- rocksaline MgMoN2: the RPA on a reaction (on r2SCAN's orbitals) energy released by reactive uptake of O2 in the random-phase approximation 6.58 eV per molecule
- Ga2SiSe (I-42d): the RPA on a reaction (on r2SCAN's orbitals) energy released by reactive uptake of O2 in the random-phase approximation 9.31 eV per molecule
- ScAsTe (Pnma): the RPA on a reaction (on r2SCAN's orbitals, with some energies from r2SCAN) (remark: with the correction of another form of a product) energy released by reactive uptake of O2 in the random-phase approximation 9.13 eV per molecule
- TlSe-type TlInTe2: the RPA on a reaction (on r2SCAN's orbitals, with some energies from r2SCAN+rVV10) (remark: with the correction of another form of a product) energy released by reactive uptake of O2 in the random-phase approximation 4.46 eV per molecule
- CdP4 (P21/c): the RPA on a reaction (on r2SCAN's orbitals, with some energies from r2SCAN) (remark: with the correction of another form of a product) energy released by reactive uptake of O2 in the random-phase approximation 6.25 eV per molecule
- Cs2ZnTe2 (Ibam): the RPA on a reaction (on r2SCAN's orbitals) energy released by reactive uptake of O2 in the random-phase approximation 4.79 eV per molecule
- chalcopyrite MgSiAs2 (I-42d): the RPA on a reaction (on r2SCAN's orbitals, with some energies from r2SCAN) (remark: with the correction of another form of a product) energy released by reactive uptake of O2 in the random-phase approximation 9.58 eV per molecule
- Cd4TeSeS2 (I-4), reaction: uptake_O2: the RPA on a reaction (on r2SCAN's orbitals) energy released by reactive uptake of O2 in the random-phase approximation 3.78 eV per molecule
- Rb2PtTe2 (Immm): the RPA on a reaction (on r2SCAN's orbitals) energy released by reactive uptake of O2 in the random-phase approximation 4.07 eV per molecule